DFT results

According to MACE-MPA-0 (machine-learned potential), AgCu (Pm-3m) has an elastic constant C11 of 94.81 GPa, an elastic constant C12 of 101.7 GPa and an elastic constant C44 of 65.61 GPa.
At the SevenNet-l3i5 (machine-learned potential) level, CsNaSn2Sb2 (P-3m1) shows an elastic constant C11 of 21.97 GPa, an elastic constant C12 of 21.81 GPa, an elastic constant C13 of 8.68 GPa, an elastic constant C33 of 20.10 GPa and an elastic constant C44 of 5.43 GPa.
According to PBEsol, Ti3N2 (R3m) (remark: doubtful: the cell is unstable against strain in DFT) has an elastic constant C11 of 381.1 GPa, an elastic constant C12 of 117.4 GPa, an elastic constant C13 of 117.8 GPa, an elastic constant C33 of 405.9 GPa and an elastic constant C44 of -124.0 GPa.
According to PBEsol, CdZnO2 (P-4m2) (on the lattice of MgZnO2) has an elastic constant C11 of 244.2 GPa, an elastic constant C12 of 247.1 GPa, an elastic constant C13 of 247.8 GPa and an elastic constant C33 of 213.9 GPa.
At the PBEsol level, Bi2S2Te (I4/mmm) (remark: doubtful: the cell is unstable against strain in DFT) shows an elastic constant C11 of 66.73 GPa, an elastic constant C12 of 67.43 GPa, an elastic constant C13 of 32.71 GPa, an elastic constant C33 of 74.48 GPa and an elastic constant C44 of -189.3 GPa.
According to AM05, Ru2AlSi2 (P-3m1) (remark: doubtful: the cell is unstable against strain in DFT) has an elastic constant C11 of 301.5 GPa, an elastic constant C12 of 136.2 GPa, an elastic constant C13 of 137.2 GPa, an elastic constant C33 of 407.8 GPa and an elastic constant C44 of -19.58 GPa.
At the SevenNet-l3i5 (machine-learned potential) level, YNi2In4 (I4/mmm) shows an elastic constant C11 of 73.97 GPa, an elastic constant C12 of 97.11 GPa, an elastic constant C13 of 57.04 GPa, an elastic constant C33 of 159.1 GPa and an elastic constant C44 of 14.75 GPa.
According to PET-OMat-S (machine-learned potential), Cu3Y3SeS5 (P31m) has an elastic constant C11 of 60.71 GPa, an elastic constant C12 of 47.34 GPa, an elastic constant C13 of 45.97 GPa, an elastic constant C33 of 50.22 GPa and an elastic constant C44 of -8.00 GPa.
At the SevenNet-l3i5 (machine-learned potential) level, YCrSi (P4/nmm) (remark: not the ground state) shows an elastic constant C11 of 121.9 GPa, an elastic constant C12 of 68.71 GPa, an elastic constant C13 of 79.30 GPa, an elastic constant C33 of 81.59 GPa and an elastic constant C44 of -83.32 GPa.
According to PBEsol, Ti4ZrMo3C4 (R3m) (remark: doubtful: the cell is unstable against strain in DFT) has an elastic constant C11 of 226.1 GPa, an elastic constant C12 of 176.1 GPa, an elastic constant C13 of 147.7 GPa, an elastic constant C33 of 285.5 GPa and an elastic constant C44 of 11.83 GPa.
According to EAM (force field), WFe5 (P-62m) has an elastic constant C11 of 58.29 GPa, an elastic constant C12 of 303.9 GPa, an elastic constant C13 of 55.21 GPa, an elastic constant C33 of 227.5 GPa and an elastic constant C44 of 13.95 GPa.
At the PET-OMAD-S (machine-learned potential) level, Ba2IrCu (R3m) shows an elastic constant C11 of 58.83 GPa, an elastic constant C12 of 29.34 GPa, an elastic constant C13 of -0.04 GPa, an elastic constant C33 of 0.00 GPa and an elastic constant C44 of -0.02 GPa.
According to SevenNet-0 (machine-learned potential), AuAgCl6 (P312) has an elastic constant C11 of 17.25 GPa, an elastic constant C12 of 16.77 GPa, an elastic constant C13 of 13.27 GPa, an elastic constant C33 of 35.32 GPa and an elastic constant C44 of 5.07 GPa.
According to SevenNet-l3i5 (machine-learned potential), AgPdAl2 (Fm-3m) has an elastic constant C11 of 126.5 GPa, an elastic constant C12 of 134.3 GPa and an elastic constant C44 of 30.52 GPa.
According to PET-OMat-S (machine-learned potential), SrMg2P2 (I4/mmm) has an elastic constant C11 of 119.1 GPa, an elastic constant C12 of 4.84 GPa, an elastic constant C13 of 14.49 GPa, an elastic constant C33 of 87.37 GPa and an elastic constant C44 of -0.77 GPa.
According to PBEsol, Cu2Al (Fm-3m) (remark: doubtful: the cell is unstable against strain in DFT) has an elastic constant C11 of 87.10 GPa, an elastic constant C12 of 105.2 GPa and an elastic constant C44 of -1.62 GPa.